Simulation summary

clean anatase TiO2(101), ligand transfer O* + SF4 → O-SF3* + F*, which hands F to a top Ti atom (originally bonded to 5 O), surface unit cell of 1.55 nm² | r2SCAN+rVV10 | length of the new F-Ti bond in the product: 1.80 Å | length of the new S-O bond in the product: 1.76 Å
nitrogen-on-oxygen substitutional defect in InGaZnO4 (amorphous, 270 K/ps cooling), averaged over sites | HSE06 (remark: a learned potential made the glass; not checked against measurements, and a related check on crystals missed) | transition level above valence band (+1/-1): 1.60 eV
amorphous In-Ga oxide (In:Ga = 1:2), O atom (neighbours Ga at 1.89 Å (which has 4 O), Ga at 2.02 Å (5 O), In at 2.14 Å (5 O), In at 2.57 Å (5 O), In at 2.60 Å (6 O); 2.68 Å from the defect) at an O vacancy holding one H (charge -1; as H on metal; the missing O was bonded to 4 In; nearest metals In at 2.0 Å, In at 2.1 Å, In at 2.2 Å, In at 2.8 Å and Ga at 3.3 Å) | r2SCAN ΔSCF (remark: not checked against measurements; a learned potential made the glass; metals trap two of the electrons, and in HSE06 such forms are almost never as stable as charge +1; without the cell's charged background, about 0.2 eV higher per unit of positive charge) | core-level O 1s binding-energy shift (relative to its element's mean in the defect-free film): -0.32 eV
non-crystalline HfO2 with 6.7 surface OH groups per square nanometer, reaction O-H* + Hf(NO3)4 → O-Hf(NO3)3* + HNO3, 1.19 nm² surface unit cell | r2SCAN+rVV10 (remark: this method missed its lab check on barriers; one patch of a glass that a learned potential made) | transition-state energy (relative to the separated reactants): -1.57 eV
gas-phase reaction AlH2(vinyl) → AlH3 + C2H2 | ωB97M(2)//PBE0-D3(BJ) (remark: not checked against measurements) | activation enthalpy at 298 K (one step): 186.8 kJ/mol
reaction MoOF4(g) + 5/2 SiH(CH3)3(g) → Mo(s) + 2 SiF(CH3)3(g) + 1/2 SiF4(g) + CO(g) + 5/2 H2(g) + 1/2 CH4(g) | ωB97M-V with measured sublimation enthalpies (remark: this method missed its lab check) | reaction enthalpy at 298 K: -4.07 eV
polar orthorhombic HfO2 (space group 29) with a cation-site Ce fraction of 6.25%, single-domain (111) epitaxial film at +2% in-plane biaxial strain, single Hf30Ce2O64 SQS, 1 ∥ long axis, 3 ∥ polarization defined relative to the fluorite phase | LDA (remark: not checked against measurements) | elastic constant C11: 352 GPa | elastic constant C22: 393 GPa | elastic constant C33: 383 GPa | elastic constant C23: 128 GPa | elastic constant C13: 107 GPa | elastic constant C12: 136 GPa
Pca2_1 HfO2 (100) slab in vacuum (6 cation layers), polar axis: c, supercell: 1×2 (51 Å²), surfaces: bare, defects per supercell: 2 Al_Hf + 1 V_O, dopant position: outermost cation layer | one-shot HSE06 on r2SCAN+rVV10 orbitals and geometries (remark: the same calculation in r2SCAN+rVV10 missed its lab check; the doped film is only metastable; the doped film is only metastable with the dopants in the middle) | segregation energy from the film's middle (negative if favorable): -1.078 eV per Al
gas-phase reaction Sn(NEtMe)2 → Sn(NHMe)(NEtMe) + C2H4 | transition-state theory on PBE0-D3(BJ) (remark: not checked against measurements) | log10 of the high-pressure rate constant in s⁻¹ (200 °C): -15.3 | log10 of the high-pressure rate constant in s⁻¹ (300 °C): -10.2 | log10 of the high-pressure rate constant in s⁻¹ (400 °C): -6.6
monoclinic ZrO2(010) sandwiched between TiN(001) electrodes, Ti atom (bonded to 5 N at 2.01 to 2.13 Å; in the electrode's outer plane) in a stack | r2SCAN ΔSCF (remark: atoms' shifts narrowly missed their lab check; one small model of the interface; the stack has a lower, rebuilt form; the stack's own moments are left out) | core-level Ti 2p3/2 binding energy (from the Fermi level, calibrated to one measured line): 455.09 eV | core-level Ti 2p binding-energy shift (relative to the mean line inside the electrode): -0.04 eV
wz-GaN with a cation-site B concentration of 16.7%, (0001) growth plane, +3% biaxial strain, one quasi-random Ga40B8N48 simulation cell, free of domain walls | r2SCAN (remark: not checked against measurements) | elastic constant C11: 325 GPa | elastic constant C12: 92 GPa | elastic constant C13: 92 GPa | elastic constant C33: 385 GPa | elastic constant C44: 111 GPa
Cu2O(100) with 5.6 bridging OH/nm² (model of native copper oxide), reaction O-H* + RuCpEt(CO)2 → O-Ru(C5H5)(CO)2* + C2H6 (RuCpEt(CO)2 = dicarbonyl(cyclopentadienyl)(ethyl)ruthenium), surface cell area 1.43 nm², p = 10 Pa | transition-state theory on r2SCAN+rVV10 (remark: this method missed its lab check on sticking probabilities; with estimated vibrations) | log10 of the net rate per site in s⁻¹, ignoring competing reactions (150 °C): -12.6 | log10 of the net rate per site in s⁻¹, ignoring competing reactions (250 °C): -10.6 | log10 of the net rate per site in s⁻¹, ignoring competing reactions (350 °C): -9.2 | log10 of the net rate per site in s⁻¹, ignoring competing reactions (450 °C): -8.1
extra Co atom in porous organosilicate glass (SiCOH) with two methyl groups to three Si, cell average, taking the minimum-energy configuration from each cell | DD-PBE0 on r2SCAN geometries (remark: not checked against measurements; the glass is a bond-switching model; this method may prefer other sites) | transition level above valence band (+1/0): 6.65 eV | transition level above valence band (0/-1): 8.21 eV
Nb5Te4 [I4/m], structure optimized with r2SCAN | HSE06 | product ρλ of resistivity and mean free path (constant mean free path, along a): 30.6 ×10⁻¹⁶ Ω m² | product ρλ of resistivity and mean free path (constant mean free path, along c): 16.4 ×10⁻¹⁶ Ω m² | product ρλ of resistivity and mean free path (constant mean free path, from the conductivity's mean over directions): 23.8 ×10⁻¹⁶ Ω m²
single Sr atom on free-standing graphene with a one-ring six-atom hole | r2SCAN+rVV10 (remark: not checked against measurements; the atom falls into the opening, which then holds it; leaving the opening costs more) | barrier to pass through the sheet from where it lands: 0.00 eV
non-crystalline In-Ga oxide of metal composition In:Ga = 1:5, O atom (bonded to 3 Ga at 1.83 to 1.97 Å), quenched structure 1, no defects | r2SCAN with semicore states (remark: such values missed their lab check; a learned potential made the glass) | quadrupole coupling C_Q of ¹⁷O: 5.52 MHz